According to r2SCAN+rVV10, a surface Ga atom (bonded to H and 3 N; 0.2 Å above the adsorbate-free surface's top heavy atom) beside the adsorbed product of the step H2 → H* + H* (H2 dissociates at a bond to H) on clean GaN(10-10) (coverage 1.01 × 10¹⁴ cm⁻²) (remark: the product may have lower forms) has a bond length d(Ga-H) of 1.55 Å, a smallest bonded Ga–N distance of 1.97 Å and a longest Ga–N bond length of 1.98 Å.